{"compound": "monoclinic Ba4LiCu2AgAs4", "space_group": "Cm", "method": "PBEsol", "energy of mixing from Ba2LiCuAs2 and Ba2CuAgAs2 in the Amm2 structure [meV/atom]": -7.193}